Computed values

According to r2SCAN, tetragonal Fe₂PdPt₉ (P4/mmm) has a heat of formation of -0.23 eV per atom.
At the r2SCAN level, monoclinic Sr₂NiRuGa₆ (C2/m) (remark: metallic, and in good metals electrons carry most of the heat) shows a bulk-to-shear modulus ratio of 2.11, a vl of 4.61 km/s, a transverse sound velocity of 2.49 km/s, a mean sound velocity vm of 2.78 km/s, a Debye temperature of 302 K and a κph,min of 0.71 W/(m K).
At the r2SCAN level, TaRhPt2 (I4/mmm) shows a wavelength of the dip in reflectivity of 610 nm and a minimum reflectance of the dip of 49 %.
According to r2SCAN+rVV10, triclinic C₁₃H₁₃ClN₄O (P-1) has a Bader volume averaged over C sites of 9.2 Å3, a Bader volume averaged over H sites of 5.8 Å3, a Bader volume averaged over O sites of 17.8 Å3, a Bader volume averaged over N sites of 14.1 Å3 and a Bader volume averaged over Cl sites of 28.2 Å3.
At the r2SCAN level, orthorhombic Ba₈Ag₂Au₃ (Cmmm) shows a ⟨q_Bader⟩(Ba) of 1.03 e, a ⟨q_Bader⟩(Ag) of -1.60 e and a ⟨q_Bader⟩(Au) of -1.69 e.
At the r2SCAN level, YNiZn2 (Cmcm) shows an Im ε_inter at ħω = 3 eV of 8.3 and an Im ε_inter at ħω = 5 eV of 5.3.
According to r2SCAN+rVV10, Sb2Se (P-3m1) has a real part of the dielectric function at 633 nm of 14 and an imaginary part of the relative permittivity at 633 nm of 38.
At the r2SCAN+rVV10 level, C2H10CdCl4N2 (P21/c) shows a second-order elastic constant C11 of 38.6 GPa, a second-order elastic constant C12 of 26.5 GPa, a second-order elastic constant C13 of 22.8 GPa, a second-order elastic constant C22 of 40.0 GPa, a second-order elastic constant C23 of 23.0 GPa and a second-order elastic constant C33 of 39.5 GPa.